First-principles data

alpha-quartz silica, (V_O + Hf_Si) complex, charge +1, spin 1/2, about C1 symmetry, nucleus: O with 2 Si at 1.60 to 1.62 Å, 3.84 Å from the atom with the most spin by DD-PBE0 on HSE06 geometries (remark: this charge is never the stable one) -> ¹⁷O isotropic hyperfine coupling constant -2.71 MHz, axial component of the ¹⁷O hyperfine tensor, (A∥ − A_iso)/2 -0.62 MHz, quadrupolar coupling constant χ of oxygen-17 -5.47 MHz, net unpaired spin inside the atomic Voronoi polyhedron 0.003 electrons
α-alumina, point defect Alᵢ, charge +2, spin 1/2, about C3 symmetry, nucleus: O with 4 Al at 1.85 to 1.97 Å, 4.34 Å from the atom with the most spin, mean of 3 alike by DD-PBE0 on HSE06 geometries (remark: this charge is never the stable one) -> ¹⁷O isotropic hyperfine coupling constant -6.31 MHz, axial component of the ¹⁷O hyperfine tensor, (A∥ − A_iso)/2 -0.65 MHz, quadrupolar coupling constant χ of oxygen-17 2.20 MHz, net unpaired spin inside the atomic Voronoi polyhedron 0.004 electrons
baddeleyite-type hafnium oxide, point defect Cu_Hf, charge 0, spin 1/2, about C1 symmetry, nucleus: O with 3 Hf at 2.06 to 2.16 Å and 1 O at 2.35 Å, 2.35 Å from the atom with the most spin by r2SCAN on HSE06 geometries (remark: a lower, rearranged state exists; in a test radical the isotropic part was over 25% off the all-electron value) -> ¹⁷O isotropic hyperfine coupling constant -44.3 MHz, axial component of the ¹⁷O hyperfine tensor, (A∥ − A_iso)/2 -34.2 MHz
monoclinic zirconia in P2₁/c, (Hᵢ + Fᵢ) complex, charge -1, spin 1/2, about C1 symmetry, nucleus: O with 4 Zr at 2.15 to 2.28 Å, 2.17 Å from the atom with the most spin by DD-PBE0 on HSE06 geometries (remark: this charge is never the stable one) -> ¹⁷O isotropic hyperfine coupling constant 0.81 MHz, axial component of the ¹⁷O hyperfine tensor, (A∥ − A_iso)/2 -6.14 MHz, quadrupolar coupling constant χ of oxygen-17 0.34 MHz, net unpaired spin inside the atomic Voronoi polyhedron 0.068 electrons
wurtzite zinc oxide in P6₃mc, (V_Zn + Cu_Zn) complex, charge -2, spin 1/2, about Cs symmetry, nucleus: O with 1 Cu at 1.82 Å and 2 Zn at 1.88 Å, 1.82 Å from the atom with the most spin by PBEsol on HSE06 geometries -> ¹⁷O isotropic hyperfine coupling constant -13.6 MHz, axial component of the ¹⁷O hyperfine tensor, (A∥ − A_iso)/2 -29.0 MHz, quadrupolar coupling constant χ of oxygen-17 3.70 MHz, net unpaired spin inside the atomic Voronoi polyhedron 0.187 electrons
IGZO in P2/m, point defect Re_Ga, Ga and Zn ordered in rows, charge +3, spin 1/2, about Cs symmetry, nucleus: O with 1 Re at 1.79 Å, 1 Ga at 2.07 Å and 1 Zn at 2.22 Å, 1.79 Å from the atom with the most spin, mean of 2 alike by DD-PBE0 on HSE06 geometries -> ¹⁷O isotropic hyperfine coupling constant -2.00 MHz, axial component of the ¹⁷O hyperfine tensor, (A∥ − A_iso)/2 -6.19 MHz, quadrupolar coupling constant χ of oxygen-17 3.34 MHz, net unpaired spin inside the atomic Voronoi polyhedron 0.027 electrons
anatase titanium dioxide, (Hᵢ + N_O) complex, charge +1, spin 1/2, about Cs symmetry, nucleus: O with 3 Ti at 1.93 to 1.98 Å, 3.09 Å from the atom with the most spin by PBEsol on HSE06 geometries (remark: this charge is never the stable one) -> ¹⁷O isotropic hyperfine coupling constant -0.94 MHz, axial component of the ¹⁷O hyperfine tensor, (A∥ − A_iso)/2 -1.79 MHz, quadrupolar coupling constant χ of oxygen-17 0.58 MHz, net unpaired spin inside the atomic Voronoi polyhedron 0.010 electrons
ordered Hf₀.₅Zr₀.₅O₂ in Pc, (Oᵢ + Oᵢ) complex, polar orthorhombic phase, Hf and Zr in alternate (001) planes, charge -1, spin 1/2, about C1 symmetry, nucleus: O with 1 O at 1.43 Å, 2 Zr at 2.09 to 2.14 Å and 1 Hf at 2.69 Å, part of the defect, 3.09 Å from the atom with the most spin by r2SCAN on HSE06 geometries (remark: this charge is never the stable one; in a test radical the isotropic part was over 25% off the all-electron value) -> ¹⁷O isotropic hyperfine coupling constant 0.01 MHz, axial component of the ¹⁷O hyperfine tensor, (A∥ − A_iso)/2 -0.39 MHz